{"formula": "fcc Ti", "case": "(001)-oriented surface, 10.3 Å thick film", "xc": "PBE", "density of states within about 0.2 eV of the Fermi level [states/eV per atom]": 1.978}
{"formula": "hexagonal SnAlAu2", "sg": "P-6m2", "case": "(11-20)-oriented surface, 8.2 Å thick film", "xc": "PBEsol", "density of states within about 0.2 eV of the Fermi level [states/eV per atom]": 0.338}
{"formula": "delafossite CoPdO2", "case": "(11-20)-oriented surface, 4.2 Å thick film", "xc": "r2SCAN", "density of states within about 0.2 eV of the Fermi level [states/eV per atom]": 0.605}
{"formula": "FeB-type MnB", "case": "(001)-oriented surface, 8.2 Å thick film", "xc": "PBE", "density of states within about 0.2 eV of the Fermi level [states/eV per atom]": 0.655, "spin polarisation near the Fermi level [%]": 29.99, "largest spin moment on one atom [μB]": 2.405}
{"formula": "auricupride (Cu3Au)", "xc": "MS2", "density of states within about 0.2 eV of the Fermi level [states/eV per atom]": 0.274}
{"formula": "MgAgN", "sg": "Pnma", "case": "(010) surface, 3.6 Å film", "xc": "vdW-DF-C09", "remark": "doubtful", "density of states within about 0.2 eV of the Fermi level [states/eV per atom]": 0.238}
{"formula": "RuRh2Co2", "sg": "I4/mmm", "case": "(110) surface, 5.6 Å film", "xc": "PBEsol", "density of states within about 0.2 eV of the Fermi level [states/eV per atom]": 1.492, "spin polarisation near the Fermi level [%]": -23.55, "largest spin moment on one atom [μB]": 1.876}
{"formula": "tetragonal Pd2SrAs2", "sg": "I4/mmm", "case": "(100)-oriented surface, 8.7 Å thick film", "xc": "PBEsol", "density of states within about 0.2 eV of the Fermi level [states/eV per atom]": 0.397}
{"formula": "monoclinic Cu5Au2", "sg": "C2/m", "case": "(100)-oriented surface, 8.7 Å thick film", "xc": "PBEsol", "density of states within about 0.2 eV of the Fermi level [states/eV per atom]": 0.297}
{"formula": "In4Li5", "case": "thin film exposing the (0001) face, ≈9-Å-thick layer, film plane {111} in the underlying cubic frame, outermost Li exchanged for Zn", "xc": "LDA", "remark": "doubtful", "density of states within about 0.2 eV of the Fermi level [states/eV per atom]": 0.329}
{"formula": "trigonal NiMnTe2", "sg": "P-3m1", "xc": "MS2", "remark": "doubtful", "density of states within about 0.2 eV of the Fermi level [states/eV per atom]": 0.436, "mean Fermi velocity [10⁵ m/s]": 3.944, "spin polarisation near the Fermi level [%]": 44.62, "largest spin moment on one atom [μB]": 3.636}
{"formula": "tetragonal AlAg", "sg": "I41/amd", "case": "(001)-oriented surface, 6.3 Å thick film", "xc": "PBE", "remark": "doubtful", "density of states within about 0.2 eV of the Fermi level [states/eV per atom]": 0.433}
{"formula": "NiIr2", "case": "thin film exposing the (0001) face, ≈13-Å-thick layer, film plane {111} in the underlying cubic frame, outermost Ir exchanged for Rh", "xc": "LDA (VWN)", "density of states within about 0.2 eV of the Fermi level [states/eV per atom]": 1.708, "spin polarisation near the Fermi level [%]": -17.70, "largest spin moment on one atom [μB]": 0.490}
{"formula": "tetragonal ordered Hf0.5Ti0.5N", "sg": "P4/mmm", "xc": "PBE", "density of states within about 0.2 eV of the Fermi level [states/eV per atom]": 0.399, "mean Fermi velocity [10⁵ m/s]": 7.553}
{"formula": "CsCl-type TiCo", "case": "(110)-oriented surface, 10.5 Å thick film", "xc": "PBE", "density of states within about 0.2 eV of the Fermi level [states/eV per atom]": 0.844, "spin polarisation near the Fermi level [%]": 27.41, "largest spin moment on one atom [μB]": 0.788}
{"formula": "cubic OsZr", "sg": "Pm-3m", "case": "(110)-oriented surface, 13.9 Å thick film", "xc": "WC", "density of states within about 0.2 eV of the Fermi level [states/eV per atom]": 0.612}